At the DFT (r2SCAN) level, an O atom (bonded to 3 In; 3.47 Å from the defect) at an O vacancy (charge +2; the missing O was bonded to 2 In and 1 Ga; nearest metals Ga at 1.7 Å, In at 2.5 Å, In at 2.7 Å, Zn at 3.1 Å and In at 3.4 Å) in low-density a-InGaZnO$_4$ model with ρ = 4.75 g·cm⁻³ (remark: such values missed their lab check; a learned potential made the glass) shows a quadrupole coupling C_Q of ¹⁷O of 4.06 MHz and a field-gradient asymmetry η of 0.55.